First-principles data

According to PET-OMat-S (machine-learned potential), Mn4SiGe3 (R3) (-3% biaxial strain in the (11-20) plane) has a volume of 12.6 Å3/atom.
According to RPBE, hexagonal NiSi (P63/mmc, No. 194) (remark: doubtful: it includes the strain energy of another functional's geometry) has a relative energy vs. the Pnma polymorph of 112.5 meV/atom.
According to r2SCAN, Hf2W2AlC3 (P-3m1) (-1.5% biaxial strain in the (0001) plane) has an out-of-plane strain ε⊥ for the (0001) orientation of 0.976 %.
At the PET-OMat-S+D3(BJ) (machine-learned potential) level, monoclinic Bi6S2Se3Te4 (Cm, No. 8) shows a formation enthalpy of -0.33 eV atom⁻¹.
At the SevenNet-0+D3(BJ) (machine-learned potential) level, Cu2InAlO4 (Imm2) (+1% biaxial strain in the (100) plane) shows a volume of 12.1 Å3/atom.
According to PBEsol, tetragonal Sr2HfTiO6 (I4/m, No. 87) (on the lattice of Sr2HfZrO6) (remark: without LO-TO splitting) has a highest-frequency Γ mode without LO–TO splitting of 744 cm-1.
According to CHGNet 0.3.0 (machine-learned potential), cubic VH2 (Fm-3m, No. 225) (on the lattice of TiH2) has a frequency of the lowest Γ-point optical mode (negative values denote imaginary frequencies) of 407.8 cm-1.
At the PBE level, rhombohedral Hf5CN4 (R-3m, No. 166) shows a mean density of states in a window of roughly ±0.2 eV centred on EF of 0.296 states/eV per atom.
At the PBE level, orthorhombic ordered Sn0.25Si0.75 (Fmm2, No. 42) (+1.5% biaxial strain in the (010) plane, other dimensions held) shows an E(ε) − E(0) of 5.445 meV/atom and an average of the two in-plane principal stresses (tension taken as positive) of 2.226 GPa.
According to PBE, orthorhombic CoCuAl (Imma, No. 74) (at 12 GPa) has a volume of 11.9 Å3/atom.
At the PBEsol level, Cs2ClBr (P4/mmm) shows a volume of 35.9 Å3/atom.
According to PET-OMat-S (machine-learned potential), tetragonal Ca2CdNiO6 (P4/mmm, No. 123) has a volume of 12.9 Å3/atom.
At the LDA (VWN) level, rhombohedral Sc2InAlN4 (R-3m, No. 166) (+2.4% biaxial strain in the (0001) plane) shows a calculated minimum direct band gap of 2.179 eV.
As measured, CsCl (Pm-3m) at ambient pressure has a static permittivity of 7.2 (table mostly at 300 K). According to LDA, B2 CsCl (at 0.5 GPa) has a low-frequency dielectric constant of 7.0.
According to PBEsol, Ag2CeYSe4 (C2/m) has a ρ_calc of 6.739 g cm⁻³, a mean nearest-neighbour distance of 2.810 angstrom, a lattice parameter a of 12.52 angstrom, a lattice constant b of 4.198 angstrom, a c-axis lattice parameter of 7.262 angstrom and a cell angle beta (conventional cell) of 100.9 °.
According to PW91, rhombohedral In4Ga3P5As2 (R3m, No. 160) has a volume of 25.3 Å3/atom.